First-principles data

[r2SCAN+rVV10] Li₄PdCrO₆ (101̄) surface (space group C2, monoclinic): IP = 5.48 eV
[HSE] ordered MgSnAs₀.₅P₁.₅ (space group C2, monoclinic): calculated direct gap Eg^dir = 1.88 eV, calculated band-gap energy (incl. SOC) = 1.86 eV, density = 3.68 g/cm³, energy above the lowest-energy combination of other phases = 2 meV atom⁻¹
[r2SCAN+rVV10] Cs₂In₇Sb (space group P4mm, tetragonal), wavelength: 633, thickness: 10: minimum plasma frequency over polarization directions = 1.56 eV, middle principal plasma frequency normalised by the highest = 1, R at 633 nm = 58 %, LSPR quality factor −ε′/ε″ (λ = 633 nm) = 0.02, CIE L* = 78, a* = 4
[r²SCAN] TiMo₇ (space group P4/mmm, tetragonal): modulus of rigidity = 108 GPa, tensile modulus = 284 GPa
[DD-r2SCANH with spin-orbit coupling] Mg₂VO₄Br (space group Pbcm, orthorhombic): calculated band gap Eg = 5.39 eV
[r²SCAN] La₁₂Ni₆Al (space group Im3̄, cubic): density = 6.44 g/cm³, energy above the lowest-energy combination of other phases = 5 meV atom⁻¹, cohesive energy per atom = 4.39 eV per atom, DOS(EF) = 0.95 per eV per atom
[r2SCAN+rVV10] Ag2HgSnSe3S (space group P1): net magnetization = 0.00 μB/atom
[r²SCAN] LaCuGa₃ (112) surface (space group I4mm, tetragonal): surface energy γ = 1.08 J m⁻²
[LDA] Hf8SbTe7Se32 (space group C2/m): formation energy = -0.65 eV per atom
[r²SCAN] Sc₄ZrN₅ (space group Immm, orthorhombic), He in an interstitial position: binding energy (BE) of one additional He atom = -3.44 eV, lattice volume expansion due to a single helium interstitial = 5.1 Å³, difference in total cell magnetic moment (with minus without one interstitial He atom) = 0.00 μ_B
[r2SCAN+rVV10] double perovskite Ba₂TmNbO₆: modulus of rigidity = 96 GPa, tensile modulus = 240 GPa
[r²SCAN] SrAl₂Sb₂O₇ (space group R3̄, rhombohedral): calculated band gap Eg = 3.79 eV